* MgPt2Si2 (space group C2/m, #12), neutral carbon interstitial defect, 30-atom cell, μi = μi(pure element): GGA-PBEsol E_f 2.8 eV
* copper germanium selenide (110) (space group Cmc2_1, #36), t_film = 11.7 Å: HISS (remark: doubtful: it includes the strain energy of another functional's geometry) surface energy 0.3 J/m^2